Simulation summary

Compound	Space group	System	Functional	Result
alpha-calcium fluoride	-	Pd atom occupying a Ca lattice site (Pd_Ca), site fraction 1/8	B3LYP	computed occupied-unoccupied gap 3.869 eV; total spin moment ms of the cell 2 Bohr magnetons; largest local magnetic moment (spin contribution) 1.608 Bohr magnetons
triclinic In6P2As3Sb	P1	Si atom occupying a P lattice site (Si_P) (site 1 of 2), site fraction 1/4	BEEF-vdW	computed occupied-unoccupied gap 0.000 eV
triclinic MgHg5SeTe5	P1	Sb atom occupying a Te lattice site (Sb_Te) (site 2 of 5), site fraction 1/15	HSE	computed occupied-unoccupied gap 0.000 eV
In8As7Sb	R3	Se substituting for As (site 2 of 3), 1 in 14	HSE	computed occupied-unoccupied gap 0.000 eV
triclinic CaMnP2O7 (calcium manganese pyrophosphate)	P-1	N atom occupying an O lattice site (N_O) (site 7 of 7), site fraction 1/28	HSE	computed occupied-unoccupied gap 2.462 eV; total spin moment ms of the cell 19 Bohr magnetons; largest local magnetic moment (spin contribution) 4.481 Bohr magnetons
orthorhombic SnGeSi6	Amm2	neutral antisite Ge on the Si sublattice (Ge_Si) (next to 2 Ge and 2 Si), simulation box of 64 atoms	DFT-LDA	computed occupied-unoccupied gap 0.080 eV
trigonal Sb2Se	P-3m1	Pb atom occupying a Sb lattice site (Pb_Sb) (site 3 of 3), site fraction 1/24	OFR2	computed occupied-unoccupied gap 0.000 eV
WMo3S4Se4	P-6m2	neutral Mo vacancy (next to 3 S and 3 Se), 36-atom cell	r²SCAN+D3(BJ)	computed occupied-unoccupied gap 0.000 eV